Calculated properties

[PET-MAD-S 1.6 (machine-learned potential)] trigonal V₆CO₂ (space group P3̄1m, #162): mean atomic volume = 10.5 Å³ per atom
[MACE-MPA-0 (machine-learned potential)] In7P2As2Sb3 (space group R3m): mean atomic volume = 31.4 Å³ per atom
[rev-vdW-DF2] hexagonal CSe₂ (space group P6₃/mmc, #194): reflectance R at λ = 589 nm = 48.40 %, index of refraction at 589 nm = 3.708, absorption index k at 589 nm = 2.565, index of refraction at 193 nm = 0.591, absorption index k at 193 nm = 2.345
[LDA] La8AsP3Sb4 (space group I4/mmm) (remark: doubtful: it includes the strain energy of another functional's geometry): ΔHf = -1.29 eV atom⁻¹
[PBEsol] rhombohedral SnGe₄S₃Te₂ (space group R3m, #160), +1.6% (0001) biaxial strain: mean atomic volume = 23.2 Å³ per atom
[r²SCAN] rhombohedral ZnNi₂AgSc₄ (space group R3̄m, #166): lattice parameter a = 4.609 angstrom, lattice parameter c = 22.68 angstrom, density ρ = 5.617 g/cm^3, mean nearest-neighbour distance = 2.775 angstrom
[SCAN] tetragonal In₂PdMg₅ (space group I4/mmm, #139), -1% (001) biaxial strain (remark: doubtful): DOS near EF (about ±0.2 eV) = 0.311 states/eV per atom
[PBEsol] monoclinic Ga₆Pt₂Mo₂Nb (space group Cm, #8): ΔHf = -0.25 eV atom⁻¹